Computed values

We ran transition-state theory on PBE0-D3(BJ) on the gas-phase reaction HfEt(OMe)3 → HfH(OMe)3 + C2H4 (remark: not checked against measurements) and found that its log10 of the high-pressure-limit unimolecular rate constant k∞ in s⁻¹ at 300 °C is -1.3 and its log10 of the high-pressure-limit unimolecular rate constant k∞ in s⁻¹ at 400 °C is 0.8.